Calculated properties

Compound	Space group	System	Functional	Result
InGa$_{3}$PSb$_{3}$	P3m1, no. 156	[1-100] axis strained by -3%, remaining dimensions unchanged	r²SCAN	density of states within about 0.2 eV of the Fermi level 0.068 states/eV per atom; energy relative to the unstrained cell 7.756 meV/atom; uniaxial stress, positive in tension -3.014 GPa
RhIn2	P4/mmm	-	MS1	density of states within about 0.2 eV of the Fermi level 0.456 states/eV per atom; mean Fermi velocity 7.598 10⁵ m/s
rock-salt HfC	Fm-3m	-	r²SCAN	density of states within about 0.2 eV of the Fermi level 0.121 states/eV per atom; Drude plasma energy (mean over directions) 3.676 eV; resistivity times mean free path, ρλ (mean over directions) 27.93 10⁻¹⁶ Ω m²
CaScTaAu2	I-4m2	-	GGA-PBEsol	density of states within about 0.2 eV of the Fermi level 1.099 states/eV per atom; shear modulus (Hill average) 16.44 GPa; Young's modulus (Hill average) 46.52 GPa; elastic constant C11 112.1 GPa; elastic constant C12 64.08 GPa; elastic constant C13 96.48 GPa